With r2SCAN, we obtain for AuYF6 (P21/c) a D_calc of 6.11 g/cm3, an energy above the convex hull of competing phases of 17 meV/atom and a crystal binding energy relative to isolated atoms of 4.42 eV per atom.
With r²SCAN+U, we obtain for Ba2Ni2O5 (Aea2) a D_calc of 4.68 g/cm3 and an energy above the convex hull of competing phases of 191 meV/atom.
With PBEsol, we obtain for Fe3Nb3C (Fd-3m) a D_calc of 8.64 g/cm3, an energy above the convex hull of competing phases of 24 meV/atom and a total DOS at the Fermi energy of 0.89 per eV per atom.
Calculations on FeBiO4 (P2/c) with r²SCAN+U yield a D_calc of 7.70 g/cm3 and an energy above the convex hull of competing phases of 33 meV/atom.
Calculations on Sr5As3 (C2/m) with r2SCAN yield a D_calc of 4.25 g/cm3, a crystal binding energy relative to isolated atoms of 3.48 eV per atom and a total DOS at the Fermi energy of 0.038 per eV per atom.
With r2SCAN, we obtain for Bi4O5S (Pbcn) a D_calc of 8.41 g/cm3, an energy above the convex hull of competing phases of 20 meV/atom and a crystal binding energy relative to isolated atoms of 3.77 eV per atom.
Calculations on Ga3Br5 (P1) with r²SCAN+rVV10 yield a D_calc of 3.98 g/cm3, an energy above the convex hull of competing phases of 42 meV/atom and a crystal binding energy relative to isolated atoms of 2.81 eV per atom.
With r2SCAN, we obtain for Nb5B3 (Cmcm) a D_calc of 7.90 g/cm3, an energy above the convex hull of competing phases of 35 meV/atom, a crystal binding energy relative to isolated atoms of 6.98 eV per atom and a total DOS at the Fermi energy of 0.51 per eV per atom.
Calculations on LaMoN3 (Pna21) with r2SCAN yield a D_calc of 6.65 g/cm3, an energy above the convex hull of competing phases of 98 meV/atom and a crystal binding energy relative to isolated atoms of 5.79 eV per atom.
With r2SCAN, we obtain for Al2Ni2ScSi (Pmmn) a D_calc of 4.77 g/cm3, an energy above the convex hull of competing phases of 58 meV/atom, a crystal binding energy relative to isolated atoms of 4.89 eV per atom and a total DOS at the Fermi energy of 0.49 per eV per atom.
Calculations on HfMoO4 (Pc) with r²SCAN+U yield a D_calc of 8.86 g/cm3 and an energy above the convex hull of competing phases of 25 meV/atom.
With r²SCAN+rVV10, we obtain for LaClO6S (C2/m) (NM calculation) a D_calc of 3.55 g/cm3 and a crystal binding energy relative to isolated atoms of 4.63 eV per atom.
Calculations on Y5N4 (C2/m) with r2SCAN yield a D_calc of 5.55 g/cm3, an energy above the convex hull of competing phases of 11 meV/atom, a crystal binding energy relative to isolated atoms of 6.15 eV per atom and a total DOS at the Fermi energy of 0.18 per eV per atom.
Calculations on BiCa2SrN3 (Cmmm) with r2SCAN yield a D_calc of 4.87 g/cm3, a crystal binding energy relative to isolated atoms of 3.97 eV per atom and a total DOS at the Fermi energy of 0.313 per eV per atom.
Calculations on Al2BaS4 (I422) with r2SCAN yield a D_calc of 2.94 g/cm3, an energy above the convex hull of competing phases of 12 meV/atom and a crystal binding energy relative to isolated atoms of 4.73 eV per atom.
Calculations on IrO5As (Pnma) with r²SCAN+rVV10 yield a D_calc of 6.58 g/cm3, an energy above the convex hull of competing phases of 93 meV/atom, a crystal binding energy relative to isolated atoms of 4.52 eV per atom and a total DOS at the Fermi energy of 0.29 per eV per atom.
Calculations on Ga3YO6 (P21/c) with r²SCAN+rVV10 yield a D_calc of 6.23 g/cm3, an energy above the convex hull of competing phases of 39 meV/atom and a crystal binding energy relative to isolated atoms of 5.65 eV per atom.
With r2SCAN, we obtain for Fe3Pt (Fm-3m) a D_calc of 11.59 g/cm3, an energy above the convex hull of competing phases of 26 meV/atom, a crystal binding energy relative to isolated atoms of 5.10 eV per atom and a total DOS at the Fermi energy of 0.58 per eV per atom.
Calculations on Ba2CuTaTe5 (P-1) with r2SCAN yield a D_calc of 6.21 g/cm3, an energy above the convex hull of competing phases of 77 meV/atom, a crystal binding energy relative to isolated atoms of 4.09 eV per atom and a total DOS at the Fermi energy of 0.25 per eV per atom.
With r²SCAN+rVV10, we obtain for WO3 (P63) a D_calc of 6.61 g/cm3, an energy above the convex hull of competing phases of 21 meV/atom and a crystal binding energy relative to isolated atoms of 6.52 eV per atom. Experiment gives WO3 (P21/c) a density of 7.16 g/cm³ (crystalline, approximate) and a cohesive energy of 2439.8 kJ/mol (atomisation enthalpy at 298 K).
With r2SCAN, we obtain for Fe7Co8Sb (Pm-3m) a D_calc of 8.53 g/cm3, a crystal binding energy relative to isolated atoms of 4.71 eV per atom and a total DOS at the Fermi energy of 0.40 per eV per atom.
Calculations on Zr2YSe (P4/nmm) with r2SCAN yield a D_calc of 6.00 g/cm3, an energy above the convex hull of competing phases of 106 meV/atom, a crystal binding energy relative to isolated atoms of 5.41 eV per atom and a total DOS at the Fermi energy of 0.82 per eV per atom.
With r²SCAN+rVV10, we obtain for BiMoS3 (P1) a D_calc of 5.92 g/cm3, an energy above the convex hull of competing phases of 39 meV/atom, a crystal binding energy relative to isolated atoms of 4.26 eV per atom and a total DOS at the Fermi energy of 0.11 per eV per atom.
With r2SCAN, we obtain for Cu3Ir18Ta19 (Pmm2) a D_calc of 18.17 g/cm3, an energy above the convex hull of competing phases of 56 meV/atom, a crystal binding energy relative to isolated atoms of 7.82 eV per atom and a total DOS at the Fermi energy of 0.50 per eV per atom.
With r2SCAN, we obtain for Hf3PtC2 (Cmcm) a D_calc of 14.37 g/cm3, an energy above the convex hull of competing phases of 103 meV/atom, a crystal binding energy relative to isolated atoms of 7.69 eV per atom and a total DOS at the Fermi energy of 0.43 per eV per atom.
With r2SCAN, we obtain for TiMg2O4 (P1) a D_calc of 3.56 g/cm3, an energy above the convex hull of competing phases of 115 meV/atom and a crystal binding energy relative to isolated atoms of 5.83 eV per atom. In the lab, TiMg2O4 (cubic, Fd-3m) shows a density of 3520 kg/m³.
Calculations on MoIn2O6 (Pbcn) with r²SCAN+rVV10 yield a D_calc of 6.50 g/cm3 and a crystal binding energy relative to isolated atoms of 5.13 eV per atom.
Calculations on Co2GaB (P-3m1) with r2SCAN yield a D_calc of 7.84 g/cm3, an energy above the convex hull of competing phases of 223 meV/atom, a crystal binding energy relative to isolated atoms of 4.64 eV per atom and a total DOS at the Fermi energy of 0.46 per eV per atom.
Calculations on HfGa2O5 (C2/c) with r2SCAN yield a D_calc of 7.56 g/cm3, an energy above the convex hull of competing phases of 111 meV/atom and a crystal binding energy relative to isolated atoms of 5.90 eV per atom.
With r2SCAN, we obtain for Co3Mg3Sc2 (P-3m1) a D_calc of 4.02 g/cm3, an energy above the convex hull of competing phases of 63 meV/atom, a crystal binding energy relative to isolated atoms of 3.54 eV per atom and a total DOS at the Fermi energy of 0.66 per eV per atom.
With r2SCAN, we obtain for Nb2Ti3Sb (Pmm2) a D_calc of 6.92 g/cm3, an energy above the convex hull of competing phases of 15 meV/atom, a crystal binding energy relative to isolated atoms of 5.19 eV per atom and a total DOS at the Fermi energy of 0.89 per eV per atom.
Calculations on SnPdFe2 (P3m1) with r2SCAN yield a D_calc of 8.80 g/cm3, an energy above the convex hull of competing phases of 34 meV/atom, a crystal binding energy relative to isolated atoms of 4.39 eV per atom and a total DOS at the Fermi energy of 0.57 per eV per atom.